Computed values

## 1T-SnSe2 in P-3m1, sheet, 1 layer
r²SCAN+rVV10 results
ionization energy: 6.29 eV

## ordered Hf0.5Zr0.5S1.5Se0.5, 2D form
DFT (PBE) results
ionization energy: 5.92 eV